First-principles data

ordered CdGe0.5Si0.5P2 (space group I-4) by r²SCAN + spin-orbit coupling -> undoped Seebeck coefficient with scattering by density of states (900 K) -225 μV/K
ordered BaTe0.5Se2.5 (space group Cm) by r²SCAN + spin-orbit coupling (remark: The undoped crystal's own electrons and holes change the coefficient by 10 μV/K or more up to 10¹⁸ per cm³ at 600 K and up to 10¹⁹ at 900 K, and the second set's often at heavier doping and lower temperature too. Those values, of which some even have their sign reversed, hang on the gap, and on giving electrons and holes the same relaxation time. r2SCAN usually makes a gap too narrow. HSE06 gives these bands a gap of 0.99 eV) -> undoped Seebeck coefficient with scattering by density of states (300 K) -589 μV/K, undoped Seebeck coefficient with scattering by density of states (600 K) -403 μV/K, undoped Seebeck coefficient with scattering by density of states (900 K) -292 μV/K
La2MgZnS5 (space group Cmc2_1) by r²SCAN + spin-orbit coupling -> undoped Seebeck coefficient with scattering by density of states (900 K) -638 μV/K
Cu2HgSiTe2S2 (space group C2) by HSE06 + spin-orbit coupling -> undoped Seebeck coefficient with scattering by density of states (600 K) -728 μV/K, undoped Seebeck coefficient with scattering by density of states (900 K) -500 μV/K
Cu2BeSiSe4 (space group I-42m) by HSE06 + spin-orbit coupling -> undoped Seebeck coefficient with scattering by density of states (900 K) -452 μV/K
β-gold monoselenide by r²SCAN + spin-orbit coupling (remark: The undoped crystal's own electrons and holes change the coefficient by 10 μV/K or more up to 10²⁰ per cm³ at 300 K, up to 10²⁰ at 600 K and up to 10²⁰ at 900 K, and the second set's often at heavier doping and lower temperature too. Those values, of which some even have their sign reversed, hang on the overlap, and on giving electrons and holes the same relaxation time. r2SCAN can close a real gap. HSE06 gives these bands a gap of 0.15 eV) -> undoped Seebeck coefficient with scattering by density of states (300 K) -82 μV/K, undoped Seebeck coefficient with scattering by density of states (600 K) -80 μV/K, undoped Seebeck coefficient with scattering by density of states (900 K) -76 μV/K
CaZnAsF (space group P4/nmm) by r²SCAN + spin-orbit coupling -> undoped Seebeck coefficient with scattering by density of states (900 K) -716 μV/K
ZnInAsTe (space group R3m) by r²SCAN + spin-orbit coupling (remark: The undoped crystal's own electrons and holes change the coefficient by 10 μV/K or more up to 10¹⁸ per cm³ at 600 K and up to 10¹⁹ at 900 K, and the second set's often at heavier doping and lower temperature too. Those values hang on the gap, and on giving electrons and holes the same relaxation time. r2SCAN usually makes a gap too narrow. HSE06 gives these bands a gap of 0.81 eV) -> undoped Seebeck coefficient with scattering by density of states (300 K) -818 μV/K, undoped Seebeck coefficient with scattering by density of states (600 K) -396 μV/K, undoped Seebeck coefficient with scattering by density of states (900 K) -258 μV/K
CuSbAs2 (space group I-42d) by r²SCAN + spin-orbit coupling (remark: The undoped crystal's own electrons and holes change the coefficient by 10 μV/K or more up to 10²⁰ per cm³ at 300 K, up to 10²⁰ at 600 K and up to 10²¹ at 900 K, and the second set's often at heavier doping and lower temperature too. Those values hang on the overlap, and on giving electrons and holes the same relaxation time. r2SCAN can close a real gap. HSE06 gives these bands no gap) -> undoped Seebeck coefficient with scattering by density of states (300 K) 1 μV/K, undoped Seebeck coefficient with scattering by density of states (600 K) 9 μV/K, undoped Seebeck coefficient with scattering by density of states (900 K) 18 μV/K
ordered ZnTe0.75Se0.25 (space group P-43m) by r²SCAN + spin-orbit coupling -> undoped Seebeck coefficient with scattering by density of states (900 K) -724 μV/K
zinc blende cadmium telluride by HSE06 + spin-orbit coupling -> undoped Seebeck coefficient with scattering by density of states (900 K) -707 μV/K
TaRhGe (space group Pnma) by HSE06 + spin-orbit coupling -> undoped Seebeck coefficient with scattering by density of states (300 K) -26 μV/K, undoped Seebeck coefficient with scattering by density of states (600 K) -30 μV/K, undoped Seebeck coefficient with scattering by density of states (900 K) -28 μV/K
Ga2AlAsTe3 (space group Cm) by r²SCAN + spin-orbit coupling (remark: The undoped crystal's own electrons and holes change the coefficient by 10 μV/K or more up to 10¹⁹ per cm³ at 600 K and up to 10¹⁹ at 900 K, and the second set's often at heavier doping and lower temperature too. Those values, of which some even have their sign reversed, hang on the gap, and on giving electrons and holes the same relaxation time. r2SCAN usually makes a gap too narrow. HSE06 gives these bands a gap of 0.75 eV) -> undoped Seebeck coefficient with scattering by density of states (300 K) -376 μV/K, undoped Seebeck coefficient with scattering by density of states (600 K) -227 μV/K, undoped Seebeck coefficient with scattering by density of states (900 K) -156 μV/K
AgIn3P2Se2 (space group P-4m2) by r²SCAN + spin-orbit coupling (remark: The undoped crystal's own electrons and holes change the coefficient by 10 μV/K or more up to 10¹⁸ per cm³ at 600 K and up to 10¹⁹ at 900 K, and the second set's often at heavier doping and lower temperature too. Those values, of which some even have their sign reversed, hang on the gap, and on giving electrons and holes the same relaxation time. r2SCAN usually makes a gap too narrow. HSE06 gives these bands a gap of 0.92 eV) -> undoped Seebeck coefficient with scattering by density of states (300 K) -709 μV/K, undoped Seebeck coefficient with scattering by density of states (600 K) -321 μV/K, undoped Seebeck coefficient with scattering by density of states (900 K) -198 μV/K
palladium sulfite (space group P2_1/m) by r²SCAN + spin-orbit coupling (remark: The undoped crystal's own electrons and holes change the coefficient by 10 μV/K or more up to 10¹⁹ per cm³ at 900 K, and the second set's often at heavier doping and lower temperature too. Those values hang on the gap, and on giving electrons and holes the same relaxation time. r2SCAN usually makes a gap too narrow. HSE06 gives these bands a gap of 2.38 eV) -> undoped Seebeck coefficient with scattering by density of states (600 K) -884 μV/K, undoped Seebeck coefficient with scattering by density of states (900 K) -622 μV/K
Cu2CdGeTe3S (space group Cm) by HSE06 + spin-orbit coupling -> undoped Seebeck coefficient with scattering by density of states (600 K) -394 μV/K, undoped Seebeck coefficient with scattering by density of states (900 K) -300 μV/K
BaNiN3 (space group C2/m) by r²SCAN + spin-orbit coupling (remark: The undoped crystal's own electrons and holes change the coefficient by 10 μV/K or more up to 10¹⁹ per cm³ at 600 K and up to 10²⁰ at 900 K, and the second set's often at heavier doping and lower temperature too. Those values, of which some even have their sign reversed, hang on the gap, and on giving electrons and holes the same relaxation time. r2SCAN usually makes a gap too narrow. HSE06 gives these bands a gap of 1.66 eV; The holes are so heavy that they may hop rather than move in bands, which the calculation assumes) -> undoped Seebeck coefficient with scattering by density of states (300 K) -640 μV/K, undoped Seebeck coefficient with scattering by density of states (600 K) -256 μV/K, undoped Seebeck coefficient with scattering by density of states (900 K) -118 μV/K
magnesium germanium phosphide (space group P-4m2) by HSE06 + spin-orbit coupling -> undoped Seebeck coefficient with scattering by density of states (600 K) -848 μV/K, undoped Seebeck coefficient with scattering by density of states (900 K) -569 μV/K
Au2P3 (space group C2/m) by r²SCAN + spin-orbit coupling (remark: The undoped crystal's own electrons and holes change the coefficient by 10 μV/K or more up to 10²⁰ per cm³ at 300 K, up to 10²⁰ at 600 K and up to 10²⁰ at 900 K, and the second set's often at heavier doping and lower temperature too. Those values hang on the overlap, and on giving electrons and holes the same relaxation time. r2SCAN can close a real gap. HSE06 gives these bands no gap) -> undoped Seebeck coefficient with scattering by density of states (300 K) -36 μV/K, undoped Seebeck coefficient with scattering by density of states (600 K) -57 μV/K, undoped Seebeck coefficient with scattering by density of states (900 K) -53 μV/K
beta-silver orthovanadate by r²SCAN + spin-orbit coupling (remark: The undoped crystal's own electrons and holes change the coefficient by 10 μV/K or more up to 10¹⁸ per cm³ at 600 K and up to 10¹⁹ at 900 K, and the second set's often at heavier doping and lower temperature too. Those values, of which some even have their sign reversed, hang on the gap, and on giving electrons and holes the same relaxation time. r2SCAN usually makes a gap too narrow. HSE06 gives these bands a gap of 1.98 eV) -> undoped Seebeck coefficient with scattering by density of states (600 K) -710 μV/K, undoped Seebeck coefficient with scattering by density of states (900 K) -484 μV/K
YZnPO (space group R-3m) by r²SCAN + spin-orbit coupling -> undoped Seebeck coefficient with scattering by density of states (900 K) 639 μV/K
ZrSn2Se4 (space group Pbam) by HSE06 + spin-orbit coupling -> undoped Seebeck coefficient with scattering by density of states (600 K) 468 μV/K, undoped Seebeck coefficient with scattering by density of states (900 K) 225 μV/K
Ca3InP3 (space group Pnma) by HSE06 + spin-orbit coupling -> undoped Seebeck coefficient with scattering by density of states (900 K) -676 μV/K
ottemannite Sn2S3 (space group Pnma) by r²SCAN + spin-orbit coupling (remark: The undoped crystal's own electrons and holes change the coefficient by 10 μV/K or more up to 10¹⁹ per cm³ at 900 K, and the second set's often at heavier doping and lower temperature too. Those values hang on the gap, and on giving electrons and holes the same relaxation time. r2SCAN usually makes a gap too narrow. HSE06 gives these bands a gap of 1.24 eV) -> undoped Seebeck coefficient with scattering by density of states (600 K) 106 μV/K, undoped Seebeck coefficient with scattering by density of states (900 K) 77 μV/K